r2SCAN gives Pb3Ti2SnO9 [Cm] a formation energy of -2.25 eV atom⁻¹.

PET-OMAD-S (machine-learned potential) predicts that YCuSnS3 [P2_1/m] has a formation energy of -1.12 eV atom⁻¹.

SevenNet-l3i5 (machine-learned potential) gives NiTi2Ge2 [C2/m] a formation energy of -0.67 eV atom⁻¹.

r2SCAN+rVV10+SOC gives Sc2BiSbTe6 [Cm] (remark: doubtful: it includes the strain energy of another functional's geometry) a formation energy of -0.78 eV atom⁻¹.

HSE06 predicts that MgHfNbAg [P4mm] (remark: doubtful: it includes the strain energy of another functional's geometry) has a formation energy of 0.05 eV atom⁻¹.

r2SCAN+rVV10 predicts that Zn2CrS4 [P1] (remark: not the ground state; doubtful: it includes the strain energy of another functional's geometry) has a formation energy of -0.58 eV atom⁻¹.

LDA gives MgSnO2 [Imma] (remark: doubtful: it includes the strain energy of another functional's geometry) a formation energy of -2.01 eV atom⁻¹.

r2SCAN gives In2Ga5Sb7 [R3m] a formation energy of -0.21 eV atom⁻¹.

PET-OMat-S (machine-learned potential) predicts that Y2Ru3Cu [R-3m] has a formation energy of -0.27 eV atom⁻¹.

HSE06 predicts that LaPtAsO [P4/nmm] (remark: doubtful: it includes the strain energy of another functional's geometry) has a formation energy of -2.03 eV atom⁻¹.

MS0 predicts that In5N2Sb3 [Imm2] (remark: doubtful: it includes the strain energy of another functional's geometry) has a formation energy of 0.14 eV atom⁻¹.

LAK predicts that ScCuO3 [Pbcm] (remark: doubtful: it includes the strain energy of another functional's geometry) has a formation energy of -2.27 eV atom⁻¹.

PBEsol+D3 gives BaCuBi [P6_3/mmc] (remark: doubtful: it includes the strain energy of another functional's geometry) a formation energy of -0.52 eV atom⁻¹.

r2SCAN predicts that Ag8In3Bi [R3m] has a formation energy of 0.04 eV atom⁻¹.

r2SCAN gives TiV2CrN4 [Imma] (Imma order with 62% unlike pairs) (remark: doubtful: it includes the strain energy of another functional's geometry) a formation energy of -1.26 eV atom⁻¹.

PET-OMat-S (machine-learned potential) predicts that BaIr2B2 [I4/mmm] has a formation energy of -0.49 eV atom⁻¹.

LDA gives In5P2As2Sb [C2] (remark: doubtful: it includes the strain energy of another functional's geometry) a formation energy of -0.17 eV atom⁻¹.

WC gives Na3ScF6 [Fm-3m] a formation energy of -3.30 eV atom⁻¹.

r2SCAN gives TiV3Rh12 [Im-3m] a formation energy of -0.49 eV atom⁻¹.

MACE-MPA-0 (machine-learned potential) predicts that MgHg4Se2Te3 [R3m] has a formation energy of -0.33 eV atom⁻¹.

MACE-MPA-0 (machine-learned potential) gives Ti3Mg [Pm-3m] a formation energy of 0.16 eV atom⁻¹.

HSE06 gives Ti4Mn [I4/m] a formation energy of 0.17 eV atom⁻¹.

rev-vdW-DF2 gives Sb2AgTe4 [P3m1] a formation energy of 0.07 eV atom⁻¹.

rVV10 predicts that C4Cl6 [C2/m] has a formation energy of 0.02 eV atom⁻¹.